Calculated properties

formula & space group & case & functional & mean radial displacement of the defect's first coordination shell (positive outward) [Å] & largest atomic shift in the host crystal [Å] \\
\hline
ordered Hf$_{0.75}$Zr$_{0.25}$O$_2$ & I$\bar{4}$2m, No. 121 & $\mathrm{V_{O}}^{×}$ (10-fold site), simulation box of 24 atoms & GGA-PBEsol & -0.060 & 0.211 \\
A15 triniobium germanide & - & $\mathrm{V_{Nb}}^{×}$, simulation box of 32 atoms & GGA-PBE & 0.004 & 0.198 \\
Pt$_2$Al$_3$ & P$\bar{3}$m1, No. 164 & $\mathrm{Al_{Pt}}^{×}$, simulation box of 30 atoms & GGA-PBEsol & 0.059 & 0.197 \\
ordered Mg$_{0.5}$Cd$_{0.5}$F$_2$ & P4/mmm, No. 123 & $\mathrm{Mg_{Cd}}^{×}$, simulation box of 24 atoms & GGA-PBEsol & -0.100 & 0.103 \\